compound; case; functional; remark; result
Ru(0001), with a quarter layer of O in hcp hollows (2×2); "C atom (in C4H11NSi; bonded to 2 H, N and C; one of 2 alike) of reacted SiH3(NEt2) (split into C4H11NSi (on O and Ru) and 2 × H (on Ru)), coverage 0.99 per nm²"; RPBE ΔSCF on r²SCAN+rVV10 geometries; "its lab check passed, but had no case like this; other products may be lower"; C 1s core-level binding energy (CLBE, Fermi-level reference, aligned to one measured peak) 285.33 eV
pristine (1-102) facet of α-phase Al2O3; "C atom (in C3H9Si; bonded to 3 H and Si; one of 3 alike) of reacted SiMe3Cl (split into C3H9Si (on O) and Cl (on Al)), adsorption density 0.82 nm⁻²"; r²SCAN ΔSCF on r²SCAN+rVV10 geometries; "its lab check passed, but had no case like this; other products may be lower"; C 1s binding energy (referenced to the vacuum level of the adsorbate-free surface, calibrated to one measured line) 289.55 eV
bare (100) face of TiN; "C atom (in C4H12NSi; bonded to 2 H, N and C; one of 2 alike) of the adsorbed product of the step SiH2(NEt2)2 → SiH2(NEt2)* + NEt2*, adsorption density 0.86 nm⁻²"; PBEsol ΔSCF on r²SCAN+rVV10 geometries; "its lab check passed, but had no case like this; the program warned about the relaxation's electronic state; the product may have lower forms; the hole is probably overscreened in this small cell"; C 1s core-level binding energy (CLBE, Fermi-level reference, aligned to one measured peak) 286.93 eV
Si(100)-(2×1) with one OH and one H coadsorbed on each dimer in a non-alternating arrangement along the row; "C atom (in a molecule with no bond to the surface; bonded to 3 H and N; one of 3 alike) of intact adsorbed NMe3, adsorption density 0.85 nm⁻²"; PBEsol ΔSCF on r²SCAN+rVV10 geometries; the surface is metastable, as it has a lower form; C 1s binding energy (referenced to the vacuum level of the adsorbate-free surface, calibrated to one measured line) 290.64 eV
hydroxylated bixbyite Y2O3(111) surface with 3.1 bridging OH groups per nm²; "C atom (in C2H3O2; bonded to 3 H and C) of reacted acetic acid (split into C2H3O2 (on Y) and H (on O)), adsorption density 0.52 nm⁻²"; HSE06 ΔSCF on r²SCAN+rVV10 geometries; "its lab check passed, but had no case like this; other products may be lower"; C 1s binding energy (referenced to the vacuum level of the adsorbate-free surface, calibrated to one measured line) 289.99 eV
fluorine-terminated m-HfO2(001) with a bridging F density of 7.6 nm⁻²; C atom (bonded to O and 2 C, and to O of the surface) of intact adsorbed hexafluoroacetylacetone (enol), adsorption density 0.95 nm⁻²; PBEsol ΔSCF on r²SCAN+rVV10 geometries; "its lab check passed, but had no case like this; one of several forms of this termination; the surface is metastable, as it has a lower form; at best metastable, as a reacted form is lower"; C 1s binding energy (referenced to the vacuum level of the adsorbate-free surface, calibrated to one measured line) 294.60 eV
monoclinic ZrO2(-111) hydroxylated to 4.5 bridged OH groups/nm²; "C atom (bonded to 2 H, C and Al; C-C 1.53 Å, C-Al 2.01 Å) of intact adsorbed AlEt3, adsorption density 0.75 nm⁻²"; r²SCAN ΔSCF on r²SCAN+rVV10 geometries; "its lab check passed, but had no case like this; a bond of the surface opens"; C 1s binding energy (referenced to the vacuum level of the adsorbate-free surface, calibrated to one measured line) 287.72 eV
clean rutile TiO2(110); "C atom (in C2H5; bonded to 2 H and C, and to Ti of the surface) of the adsorbed product of the step ZnEt2 → ZnEt* + Et*, adsorption density 0.87 nm⁻²"; HSE06 ΔSCF on r²SCAN+rVV10 geometries; "its lab check passed, but had no case like this; the product may have lower forms"; C 1s binding energy (referenced to the vacuum level of the adsorbate-free surface, calibrated to one measured line) 288.85 eV
bare Pt(111); C atom (bonded to 3 H and C) of intact adsorbed acetic acid, coverage 0.94 per nm²; RPBE ΔSCF on r²SCAN+rVV10 geometries; "the hole is probably overscreened in this small cell; a charge-transfer final state, so the main line may lie higher"; C 1s core-level binding energy (CLBE, Fermi-level reference, aligned to one measured peak) 285.60 eV
hydroxylated α-cristobalite SiO2(101) (single silanols, 4.9 OH/nm²); "C atom (bonded to 3 C and Sr; one of 10 alike) of intact adsorbed Sr(C5Me5)2, adsorption density 0.61 nm⁻²"; r²SCAN ΔSCF on r²SCAN+rVV10 geometries; "its lab check passed, but had no case like this; at best metastable, as a reacted form is lower"; C 1s binding energy (referenced to the vacuum level of the adsorbate-free surface, calibrated to one measured line) 288.11 eV
fluorinated wurtzite ZnO(0001), with 5.6 bridging F per nm²; "C atom (in C2H3O2; bonded to 2 O and C) of reacted acetic acid (split into C2H3O2 (on Zn) and H (on F)), adsorption density 0.92 nm⁻²"; PBEsol ΔSCF on r²SCAN+rVV10 geometries; "its lab check passed, but had no case like this; the slab has an unscreened polarization field; the slab's own field lowers the top's lines by roughly 0.2 eV against the substrate's; other products may be lower; less sure, as electrons probably drifted into a level that the hole pulls down"; C 1s binding energy (referenced to the vacuum level of the adsorbate-free surface, calibrated to one measured line) 293.74 eV
uncovered (111) face of iridium; "C atom (bonded to 3 H and C; one of 3 alike) of intact adsorbed dicobalt hexacarbonyl tert-butylacetylene, adsorption density 0.63 nm⁻²"; r²SCAN ΔSCF on r²SCAN+rVV10 geometries; "its lab check passed, but had no case like this; partly dissociated, with a bond stretched by over 18%; at best metastable, as a reacted form is lower"; C 1s core-level binding energy (CLBE, Fermi-level reference, aligned to one measured peak) 283.43 eV
C-type (bixbyite) In2O3(111) without adsorbates; "C atom (bonded to 3 H and C; 1.5 Å above the adsorbate-free surface's top heavy atom) of intact adsorbed Hf(NEtMe)4, adsorption density 0.56 nm⁻²"; HSE06 ΔSCF on r²SCAN+rVV10 geometries; its lab check passed, but had no case like this; C 1s binding energy (referenced to the vacuum level of the adsorbate-free surface, calibrated to one measured line) 290.48 eV
bare diamond(100) with an (2×1) reconstruction of symmetric dimers; "surface C atom (bonded to 3 C, and to Cl of the adsorbate; 0.1 Å above the adsorbate-free surface's top heavy atom) beside intact adsorbed HfCl4, adsorption density 0.99 nm⁻²"; PBEsol ΔSCF on r²SCAN+rVV10 geometries; "its lab check passed, but had no case like this; a lower magnetic state wasn't used"; "C 1s binding energy (referenced to the vacuum level of the adsorbate-free surface, calibrated to one measured line) 291.84 eV; C 1s CLS relative to the substrate component 0.78 eV"
uncovered (111) face of aluminum; "C atom (in CH2; bonded to 2 H, and to 2 Al of the surface) of the adsorbed product of the step Me* → CH2* + H* (earlier: Me is adsorbed alone), adsorption density 0.91 nm⁻²"; RPBE ΔSCF on r²SCAN+rVV10 geometries; "its lab check passed, but had no case like this; the product may have lower forms"; C 1s core-level binding energy (CLBE, Fermi-level reference, aligned to one measured peak) 282.57 eV
uncovered (110) face of molybdenum; "C atom (bonded to 3 C and Hf; one of 2 alike) of intact adsorbed Hf(MeCp)2Me(OMe), adsorption density 0.65 nm⁻²"; r²SCAN ΔSCF on r²SCAN+rVV10 geometries; "its lab check passed, but had no case like this; partly dissociated, with a bond stretched by over 18%; at best metastable, as a reacted form is lower"; C 1s core-level binding energy (CLBE, Fermi-level reference, aligned to one measured peak) 285.07 eV
uncovered (0001) face of titanium; "C atom (in C4MoO4; bonded to O and Mo) of reacted Mo(CO)6 (split into C4MoO4 (on Ti), C (on Ti), O (on Ti) and CO (on Ti)), adsorption density 0.84 nm⁻²"; RPBE ΔSCF on r²SCAN+rVV10 geometries; "its lab check passed, but had no case like this; other products may be lower"; C 1s core-level binding energy (CLBE, Fermi-level reference, aligned to one measured peak) 285.30 eV
bare (10-10) face of GaN; "C atom (bonded to H and 2 C; C-C 1.39 Å) of intact adsorbed pyridine, adsorption density 1.01 nm⁻²"; r²SCAN ΔSCF on r²SCAN+rVV10 geometries; "its lab check passed, but had no case like this; less sure, as electrons probably drifted into a level that the hole pulls down"; C 1s binding energy (referenced to the vacuum level of the adsorbate-free surface, calibrated to one measured line) 291.28 eV
bare (0001) β-Si3N4; "C atom (in C4F5; bonded to F and 2 C, and to N of the surface) of reacted octafluorocyclobutane (split into C4F5 (on N and Si) and 3 × F (on Si)), adsorption density 0.67 nm⁻²"; r²SCAN ΔSCF on r²SCAN+rVV10 geometries; "its lab check passed, but had no case like this; the surface is metastable, as it has a lower form; other products may be lower"; C 1s binding energy (referenced to the vacuum level of the adsorbate-free surface, calibrated to one measured line) 294.97 eV
uncovered (111) face of copper; "C atom (bonded to 4 C; one of 2 alike) of intact adsorbed 2,2,6,6-tetramethyl-3,5-heptanedione (enol), adsorption density 0.67 nm⁻²"; r²SCAN ΔSCF on r²SCAN+rVV10 geometries; its lab check passed, but had no case like this; C 1s core-level binding energy (CLBE, Fermi-level reference, aligned to one measured peak) 285.49 eV
bare Ge(100), with buckled dimers (p(2×2)); "C atom (bonded to 3 H and Si; one of 6 alike) of intact adsorbed SiMe3(NHSiMe3), coverage 0.78 per nm²"; r²SCAN ΔSCF on r²SCAN+rVV10 geometries; its lab check passed, but had no case like this; C 1s binding energy (referenced to the vacuum level of the adsorbate-free surface, calibrated to one measured line) 289.46 eV
clean C54 TiSi2(001) surface; C atom (bonded to 3 H and C, and to Ti of the surface) of intact adsorbed Ta(NtBu)(NEt2)3, adsorption density 0.64 nm⁻²; RPBE ΔSCF on r²SCAN+rVV10 geometries; "its lab check passed, but had no case like this; the thin slab distorts; the surface is metastable, as it has a lower form; partly dissociated, with a bond stretched by over 18%; at best metastable, as a reacted form is lower; a bond of the surface opens"; C 1s core-level binding energy (CLBE, Fermi-level reference, aligned to one measured peak) 285.05 eV
hydroxylated β-Ga2O3(010) (5.8 terminal OH/nm², 5.8 bridging OH/nm²); "C atom (in C5H7O2; bonded to H and 2 C) of reacted acetylacetone (enol) (split into C5H7O2 (on Ga) and H (on O)), adsorption density 0.73 nm⁻²"; HSE06 ΔSCF on r²SCAN+rVV10 geometries; "its lab check passed, but had no case like this; other products may be lower"; C 1s binding energy (referenced to the vacuum level of the adsorbate-free surface, calibrated to one measured line) 289.48 eV
bare NiSi (010) substrate (Pnma axes, b < a, c); "C atom (bonded to 3 H and C; 2.9 Å above the adsorbate-free surface's top heavy atom; one of 2 alike) of intact adsorbed SiH2(NEt2)2, adsorption density 0.44 nm⁻²"; r²SCAN ΔSCF on r²SCAN+rVV10 geometries; "its lab check passed, but had no case like this; the thin slab distorts; the surface is metastable, as it has a lower form"; C 1s core-level binding energy (CLBE, Fermi-level reference, aligned to one measured peak) 284.98 eV